| formula | case | functional | vacuum work function [eV] |
|---|---|---|---|
| nickel diarsenide | thin (111)-oriented layer, ~10 Å thick, outermost As replaced by Bi | DFT (PBEsol) | 4.0 |
| MgAl<sub>2</sub> | thin (0001)-oriented layer, thickness ≈ 7 Å, indexed as {111} in the underlying cubic cell | DFT (PBEsol) | 4.1 |